First-principles data

DFT-LDA predicts that the perovskite modification of LaErO₃ (Pnma, cell relaxed at zero pressure, pseudocubic frame with a ≤ b ≤ c) (remark: the same calculation in r2SCAN+rVV10 missed its lab check) has an ω_soft (E ∥ a) of 128 1/cm, a soft-mode frequency along the b axis of 128 1/cm, a soft-mode frequency along the c axis of 74 1/cm, a proportion of the ionic dielectric response along a arising from the soft phonon of 0.23, a relative contribution of the soft mode to the lattice dielectric constant along b of 0.23 and a c-axis soft-mode contribution normalized to the c-axis ionic dielectric constant of 0.65.

RPBE//r2SCAN+rVV10 gives the reaction 2 N(surface) + 3/2 O2(g) → 3 O(surface) + N2(g) on O-substituted β-Si₃N₄(101̄0) (initially bare, 2 N → 3 O per site, 0.8 sites/nm²) (1.32 nm² surface cell) (remark: not checked against measurements; a rebuilt layer, which a real surface needn't reach) a ΔE_r averaged over coverage from 0 to this value of -11.99 eV.